compound  symmetry  theory  remark  formation energy referenced to the C2 phases of Ge3Si3N8 and Ge3Hf3N8 [meV atom⁻¹]
Ge3Hf2SiN8  C2, #5  PET-MAD-S 1.6+D3(BJ) (machine-learned potential)  doubtful: the cell and its end members may not have kept one structure  6.920